First-principles data

HSE06 predicts that B3 beryllium telluride has a calculated minimum vertical band gap of 4.469 eV and a hole effective mass (harmonic mean over directions) of 0.275 mₑ. When it is measured, the smallest direct gap is 4.2 eV. rigid-ion Morse (force field) predicts that Ba2SrSn2O7 (space group I4/mmm, tetragonal) (at 15 GPa) has a V/N of 13.7 Å³ per atom. PBEsol predicts that LaYCu2Ni2 (space group P-3m1, trigonal) has a V/N of 18.1 Å³ per atom. PBEsol predicts that Rb4CuAu3O8 (space group Cm, monoclinic) (at 2 GPa) (remark: doubtful) has a hole effective mass (harmonic mean over directions) of 2.219 mₑ.